Simulation summary

Within LAK on r2SCAN geometries, the 18 In atoms in amorphous 1:1:2 indium-gallium-zinc oxide (pristine structure from quench run 4) (remark: such values missed their lab check, which had only other elements; a learned potential made the glass) is found to have a mean size of the quadrupole coupling C_Q of ¹¹⁵In (over all) of 199 MHz, a mean size of the quadrupole coupling C_Q of ¹¹⁵In (over the 7 bonded to 5 O) of 238 MHz and a mean size of the quadrupole coupling C_Q of ¹¹⁵In (over the 9 bonded to 6 O) of 172 MHz.
Within r2SCAN meta-GGA, the 30 In atoms in amorphous In-Ga-Zn oxide (In:Ga:Zn = 5:1:6) (defect-free, quenched sample 4) (remark: such values missed their lab check, which had only other elements; a learned potential made the glass) is found to have a mean size of the quadrupole coupling C_Q of ¹¹⁵In (over all) of 183 MHz, a mean size of the quadrupole coupling C_Q of ¹¹⁵In (over the 3 bonded to 4 O) of 201 MHz, a mean size of the quadrupole coupling C_Q of ¹¹⁵In (over the 12 bonded to 5 O) of 183 MHz and a mean size of the quadrupole coupling C_Q of ¹¹⁵In (over the 15 bonded to 6 O) of 179 MHz.
The 24 In atoms in a-InGaZnO<sub>4</sub> at a low density of 4.75 g/cm³ (pristine structure from quench run 2) was studied in LAK on r2SCAN geometries (remark: such values missed their lab check, which had only other elements; a learned potential made the glass), where its mean size of the quadrupole coupling C_Q of ¹¹⁵In (over all) equals 211 MHz, its mean size of the quadrupole coupling C_Q of ¹¹⁵In (over the 4 bonded to 4 O) equals 188 MHz, its mean size of the quadrupole coupling C_Q of ¹¹⁵In (over the 15 bonded to 5 O) equals 200 MHz and its mean size of the quadrupole coupling C_Q of ¹¹⁵In (over the 5 bonded to 6 O) equals 259 MHz.
Within r2SCAN meta-GGA, the 36 In atoms in amorphous indium-gallium oxide (1:1 In:Ga) (pristine structure from quench run 4) (remark: such values missed their lab check, which had only other elements; a learned potential made the glass) is found to have a mean size of the quadrupole coupling C_Q of ¹¹⁵In (over all) of 217 MHz, a mean size of the quadrupole coupling C_Q of ¹¹⁵In (over the 16 bonded to 5 O) of 226 MHz, a mean size of the quadrupole coupling C_Q of ¹¹⁵In (over the 15 bonded to 6 O) of 204 MHz and a mean size of the quadrupole coupling C_Q of ¹¹⁵In (over the 3 bonded to 7 O) of 160 MHz.
Within r2SCAN meta-GGA, the 28 In atoms in amorphous 2:1:2 indium-gallium-zinc oxide (pristine structure from quench run 3) (remark: such values missed their lab check, which had only other elements; a learned potential made the glass) is found to have a mean size of the quadrupole coupling C_Q of ¹¹⁵In (over all) of 193 MHz, a mean size of the quadrupole coupling C_Q of ¹¹⁵In (over the 13 bonded to 5 O) of 209 MHz and a mean size of the quadrupole coupling C_Q of ¹¹⁵In (over the 15 bonded to 6 O) of 179 MHz.
The 32 In atoms in amorphous In-Ga-Zn oxide (In:Ga:Zn = 4:2:3) (defect-free, quenched sample 2) was studied in LAK on r2SCAN geometries (remark: such values missed their lab check, which had only other elements; a learned potential made the glass), where its mean size of the quadrupole coupling C_Q of ¹¹⁵In (over all) equals 202 MHz, its mean size of the quadrupole coupling C_Q of ¹¹⁵In (over the 14 bonded to 5 O) equals 201 MHz and its mean size of the quadrupole coupling C_Q of ¹¹⁵In (over the 16 bonded to 6 O) equals 191 MHz.
Within r2SCAN meta-GGA, the 28 In atoms in amorphous 2:2:1 indium-gallium-zinc oxide (pristine structure from quench run 6) (remark: such values missed their lab check, which had only other elements; a learned potential made the glass) is found to have a mean size of the quadrupole coupling C_Q of ¹¹⁵In (over all) of 218 MHz, a mean size of the quadrupole coupling C_Q of ¹¹⁵In (over the 18 bonded to 5 O) of 211 MHz and a mean size of the quadrupole coupling C_Q of ¹¹⁵In (over the 9 bonded to 6 O) of 232 MHz.
Within LAK on r2SCAN geometries, the 24 In atoms in amorphous 2:3:1 indium-gallium-zinc oxide (pristine structure from quench run 2) (remark: such values missed their lab check, which had only other elements; a learned potential made the glass) is found to have a mean size of the quadrupole coupling C_Q of ¹¹⁵In (over all) of 189 MHz, a mean size of the quadrupole coupling C_Q of ¹¹⁵In (over the 9 bonded to 5 O) of 188 MHz and a mean size of the quadrupole coupling C_Q of ¹¹⁵In (over the 14 bonded to 6 O) of 190 MHz.
Within HSE06 on r2SCAN geometries, amorphous In-Ga-Zn oxide (In:Ga:Zn = 1:2:1) (defect-free) (remark: such values missed their lab check, which had only other elements; a learned potential made the glass) is found to have a mean size of the quadrupole coupling C_Q of ¹¹⁵In (mean over 4 quenched samples) of 218 MHz, a mean size of the quadrupole coupling C_Q of ¹¹⁵In (lowest of 4 quenched samples) of 205 MHz, a mean size of the quadrupole coupling C_Q of ¹¹⁵In (highest of 4 quenched samples) of 232 MHz and a scatter (1σ) of the mean size of the quadrupole coupling C_Q of ¹¹⁵In (over 4 quenched samples) of 15 MHz.
Within LAK on r2SCAN geometries, the 36 In atoms in amorphous 3:1:2 indium-gallium-zinc oxide (pristine structure from quench run 7) (remark: such values missed their lab check, which had only other elements; a learned potential made the glass) is found to have a mean size of the quadrupole coupling C_Q of ¹¹⁵In (over all) of 215 MHz, a mean size of the quadrupole coupling C_Q of ¹¹⁵In (over the 13 bonded to 5 O) of 218 MHz and a mean size of the quadrupole coupling C_Q of ¹¹⁵In (over the 22 bonded to 6 O) of 211 MHz.
The 72 In atoms in amorphous In<sub>2</sub>O<sub>3</sub> (pristine structure from quench run 4) was studied in LAK on r2SCAN geometries (remark: such values missed their lab check, which had only other elements; a learned potential made the glass), where its mean size of the quadrupole coupling C_Q of ¹¹⁵In (over all) equals 189 MHz, its mean size of the quadrupole coupling C_Q of ¹¹⁵In (over the 30 bonded to 5 O) equals 201 MHz and its mean size of the quadrupole coupling C_Q of ¹¹⁵In (over the 40 bonded to 6 O) equals 183 MHz.
Within r2SCAN with semicore states, amorphous In-Ga-Zn oxide (In:Ga:Zn = 5:1:3) (defect-free) (remark: such values missed their lab check, which had only other elements; a learned potential made the glass) is found to have a mean size of the quadrupole coupling C_Q of ¹¹⁵In (mean over 4 quenched samples) of 211 MHz, a mean size of the quadrupole coupling C_Q of ¹¹⁵In (lowest of 4 quenched samples) of 195 MHz, a mean size of the quadrupole coupling C_Q of ¹¹⁵In (highest of 4 quenched samples) of 220 MHz and a scatter (1σ) of the mean size of the quadrupole coupling C_Q of ¹¹⁵In (over 4 quenched samples) of 11 MHz.